Computed values

We ran LDA on rhombohedral KLi2Sb [R3m, No. 160] and found that its formation energy from the elements is -0.6 eV atom⁻¹.

When trigonal Al5As3Bi3In [P3m1, No. 156] is calculated with PBEsol, the bulk modulus B is 52 GPa.

We ran PET-OMAD-S (machine-learned potential) on tetragonal HgRb2SnTe4 [I-42m, No. 121] and found that its Hill-averaged shear modulus GH is 8.64 GPa, its Young's modulus (Voigt–Reuss–Hill average) is 21.98 GPa, its second-order elastic constant C11 is 28.30 GPa, its second-order elastic constant C12 is 8.92 GPa, its second-order elastic constant C13 is 8.24 GPa and its second-order elastic constant C33 is 38.20 GPa.

When trigonal CdO3Sr2 [P-3m1, No. 164] is calculated with PBEsol, the mean atomic volume is 15 Å³/atom.

We ran r2SCAN on rhombohedral BiNaTe2Zr2 [R-3m, No. 166] (at p = 3 GPa) and found that its minimum optical phonon frequency ω_min at the Γ point (imaginary modes negative) is 77.80 cm-1.

When orthorhombic Co2Ta3Ti [Fmm2, No. 42] is calculated with PBEsol, the electronic density of states near the Fermi level (within about 0.4 eV) is 1.028 states/eV per atom, the max. Γ phonon freq. (computed cell) is 312.0 cm-1 and the mixing energy relative to Ta2Co and Ti2Co in the I4/mcm structure is 4.988 meV per atom.

When HfMnCu3Zn [R3m] is calculated with MACE-MPA-0 (machine-learned potential) (remark: not the ground state), the mean atomic volume is 14 Å³/atom.

When Hf2Ti3NbN6 [P-6m2] is calculated with PBEsol, the minimum optical phonon frequency ω_min at the Γ point (imaginary modes negative) is 69.47 cm-1, the ab-plane electron-phonon resistivity at 300 K is 58.97 μΩ·cm, the c-axis resistivity due to electron-phonon scattering at 300 K is 22.30 μΩ·cm, the electron-phonon interaction constant lambda is 0.436 and the electron mean free path at 300 K is 5.176 nm.

We ran PBEsol on Ta5VC3 [P3m1] and found that its formation energy from the elements is -0.6 eV atom⁻¹.

When rhombohedral Ag2Cl6KSb [R-3, No. 148] is calculated with PBEsol, the formation energy from the elements is -0.9 eV atom⁻¹.

When orthorhombic CO2 [Ibam, No. 72] is calculated with PBEsol, the crystallographic density Dx is 3.111 g/cc, the mean distance to the closest neighbouring atom is 1.374 Å, the unit-cell edge length a is 4.136 Å, the b is 9.069 Å, the c lattice constant is 7.516 Å and the mean distance between the carbon site and the 4 closest atoms is 1.390 Å. Experimentally, CO2 (cubic, Pa-3) has a density of 1.56 g/cm³ (194 K).

When monoclinic PdPtZn10 [C2/m, No. 12] is calculated with PET-OMat-S (machine-learned potential) (remark: without LO-TO splitting), the ω_max(Γ) is 202 cm-1.